Simulation summary

crystal; system; method; remark; result
4H-SiC; Se_{C}, ground-state configuration in each charge state; HSE06; not checked against measurements; "relaxation volume in charge state 0 14.6 Å3; dE_f/dε for biaxial strain in the (001) plane, tension positive, q = 0 -408 meV/%; dE_f/dε for uniaxial stress ∥ [100] (ε > 0 in tension, q = 0, min. over orientations) -175 meV/%; rate of change of the formation energy with uniaxial-stress tensile strain along [100], q = 0, highest value over orientations -134 meV/%"
m-HfO2; Sn_{Hf}, ground-state configuration in each charge state; HSEsol; not checked against measurements; "relaxation volume ΔV_rel of the -2 charge state, Fermi energy at the valence band edge 17.3 Å3; relaxation volume ΔV_rel of the -2 charge state, Fermi energy at the conduction band edge 13.7 Å3; formation energy shift per percent of tensile biaxial (001) strain, q = -2, at EF = EV -273 meV/%; rate of change of formation energy with axial tensile strain, stress applied along [100] only, charge -2, electron chemical potential at the valence band maximum -183 meV/%"
Si; nearest-neighbor Zn_{Si}–B_{Si} pair, ground-state configuration in each charge state; r2SCAN; -; "relaxation volume ΔV_rel of the -1 charge state, Fermi energy at the valence band edge -9.1 Å3; relaxation volume ΔV_rel of the -1 charge state, Fermi energy at the conduction band edge -6.2 Å3; formation energy shift per percent of tensile biaxial (001) strain, q = -1, at EF = EV 69 meV/%; strain sensitivity of the defect formation energy under [110] uniaxial tensile stress, signed minimum over orientations (q = -1, Fermi level at VBM) 12 meV/%; max ∂E_form/∂ε for [110] uniaxial stress, tension positive, maximum taken over orientations, charge state q = -1, εF = VBM 53 meV/%"
GaN; nearest-neighbor v_{N}–v_{Ga} pair, ground-state configuration in each charge state; DD-r2SCAN; not checked against measurements; "relaxation volume in charge state 0 7.7 Å3; dE_f/dε for biaxial strain in the (001) plane, tension positive, q = 0 -158 meV/%; dE_f/dε for uniaxial stress ∥ [100] (ε > 0 in tension, q = 0, min. over orientations) -73 meV/%; rate of change of the formation energy with uniaxial-stress tensile strain along [100], q = 0, highest value over orientations -43 meV/%"